First-principles data

Ba2Si2Se [C2/c] by DFT (r2SCAN) → mean atomic volume 36.2 Å^3/atom